CuCdGaS3 (Cm); r2SCAN+SOC; theoretical band gap Eg: 0.53 eV
(11-20)-oriented rhombohedral In5P4As surface (R-3m), 5.8 Å slab; GGA-PBEsol; theoretical band gap Eg: 0.00 eV